Simulation summary

Gd3RhZn2 (P4/mmm); PET-OMat-S (machine-learned potential); Hill-averaged shear modulus G_H 19.56 GPa; E_VRH 53.03 GPa; c11 87.74 GPa; c12 53.05 GPa; c13 49.72 GPa; c33 74.55 GPa
mercury zinc selenide (Hg₃Zn₄Se₇) (R3); HSE; computed band gap E_g 1.13 eV
indium aluminum antimonide (In₂AlSb₃) (Cm); GGA-PBEsol; average volume per atom 25.4 Å^3/atom
Nb2PtSi2 (Immm), on the lattice of Nb2NiSi2; HISS; density of states N(E) averaged over approximately E_F ± 0.2 eV 0.243 states/eV per atom
Ti₃Pd₅ intermetallic (P4/mmm), biaxial ε_∥ = +3%, (001) plane; HSE; computed band gap E_g 0.00 eV
TiSiO₄ (I4̄m2); GGA-PBEsol (remark: without LO-TO splitting); highest phonon wavenumber at q = 0 (without LO–TO splitting) 799 1/cm
yttrium gold telluride (Y₂Au₂Te) (P6̄m2); MACE-MPA-0 (machine-learned potential); frequency of the lowest Γ-point optical mode (negative values denote imaginary frequencies) 37.96 1/cm
cobalt nickel gallium germanide (CoNi₃Ga₄Ge₄) (I4̄2m), -3.6% uniaxial deformation along [110], cell otherwise fixed; PET-OMat-S (machine-learned potential); ΔE vs. the undeformed cell 10.51 meV/atom; applied uniaxial stress (σ > 0 for tension) -6.520 GPa
KRbBr₂F₂ (Cmcm), +3% (100) biaxial strain, out-of-plane dimension fixed; HSE; computed minimum direct energy gap 3.339 eV
Sc₂AlHg intermetallic (Fm3̄m), in the Sc₂AlIn lattice; r²SCAN; density of states N(E) averaged over approximately E_F ± 0.2 eV 0.744 states/eV per atom; ⟨v_F⟩ 3.201 10⁵ m/s
zirconium tantalum aluminum carbide (ZrTa₂AlC₂) (P6₃mc); GGA-PBEsol; c33 327.5 GPa; c44 154.5 GPa; Poisson's ratio (Voigt–Reuss–Hill average) 0.211; longitudinal sound velocity v_l (polycrystalline) 6.209 km/s; isotropic aggregate V_S 3.760 km/s; elastic Debye temperature θ_D 515.0 K
Ni₂SiO₄ spinel; HSE; computed band gap E_g 4.65 eV